DFT results

Q: What does HSE06 give for Pb replacing Cu in cuprite (cuprous oxide)?
A: The dNN(Pb–O) at q = +1 is 2.32 angstrom, the Δr(Pb) from the lattice site, q = +1 is 0.03 angstrom, the dNN(Pb–O) at q = 0 is 2.40 angstrom and the Δr(Pb) from the lattice site, q = 0 is 0.02 angstrom.